Simulation summary

| crystal | space group | system | functional | result |
|---|---|---|---|---|
| LaY2S4 | Cmcm | - | DFT-r2SCAN | density 4.39 g/cm³; energy above competing phases 9 meV/atom; cohesive energy 5.87 eV/atom; states at Fermi level 0.24 per eV per atom |
| AgSc(CO3)2 | P63/m | - | DFT-r2SCAN | density 3.90 g/cm³; energy above competing phases 8 meV/atom; cohesive energy 5.80 eV/atom |
| Ni2Rh3Pt10Ag3 | P-3m1 | - | DFT-r2SCAN | shear modulus 73 GPa; Young's modulus 196 GPa |
| SrPdO3 | Pnma | - | r2SCAN+rVV10 | net magnetic moment 0.00 μB/atom |
| Ta28HgTe4Se4 | Cmcm | - | r2SCAN+rVV10 | volume 19.9 Å³/atom |
| (NO2)8(PBrF5)(PF6)7 | Cm | spin-restricted | HSE06+D3 | calculated band gap 2.93 eV |
| Pt8Ge | P-31m | - | DFT-r2SCAN | net magnetic moment 0.00 μB/atom |
| (101)-oriented Zr2Sn surface | Pnma | - | DFT-r2SCAN | surface energy 1.44 J/m2 |